We ran r²SCAN on Ca3LaPd2 [Pmc21] and found that its optical reflectivity R at 450 nm is 38 %, its optical reflectivity R at 550 nm is 52 %, its optical reflectivity R at 633 nm is 64 % and its optical reflectivity R at 650 nm is 65 %.

When Rb3BiPu2O9 [P3m1] is calculated with HSE, the calculated energy band gap is 2.10 eV.

We ran r²SCAN on Zr2Ta4C3As3 [C2/c] and found that its zirconium 4d occupation number per atom is 3.0, its tantalum 5d occupation number per atom is 3.9, its Ta 5d-band center vs. E_F (occupied states) is -3.77 eV, its carbon 2p occupation number per atom is 3.3, its C 2p-band center vs. E_F (occupied states) is -4.57 eV and its arsenic 4s occupation number per atom is 1.5.

We ran r²SCAN on TlMnTc2O8 [C2/m] and found that its density of states at the Fermi energy including spin-orbit interaction is 0.41 per eV per atom.

When LaBiS [P4/nmm] is calculated with r²SCAN+rVV10, the reflection dip wavelength λ_dip is 620 nm and the dip reflectance is 42 %.

When LaMgPd2 [Pmmn] is calculated with r²SCAN, the optical absorption per unit volume of a small spherical particle in water between 400 and 700 nm is 23 μm²/μm³ and the optical absorption per unit volume of a small spherical particle in water between 700 and 1350 nm is 4.9 μm²/μm³.

When BiMgF5 [C2/c] is calculated with r²SCAN, the electron effective mass m* is 1.40 m0.

We ran r²SCAN+U+rVV10 shifted to the HSE06 gap on NiS2O6F2 [P-3] and found that its photon energy hν at the 1 per micron onset of direct absorption is 6.14 eV, its calculated absorption edge offset above E_g is 0.22 eV, its photon energy hν at the 10 per micron onset of direct absorption is 6.24 eV, its α_direct at λ = 589 nm is 0.00 per μm and its photovoltaic efficiency limit of a 0.5 μm film from direct optical transitions is 0.0 %.